{"formula": "RhH(PF3)4 adsorbed on Rh(111) already carrying 5.7 CO adsorbates per square nanometre", "case": "simulation cell of 1.57 nm² in the surface plane", "xc": "r²SCAN+rVV10//rev-vdW-DF2", "remark": "the same calculation in rev-vdW-DF2 missed its lab check on clean surfaces; the slab's lower magnetic state isn't used", "adsorption energy ΔE_ads (exothermic negative) [eV]": -2.26}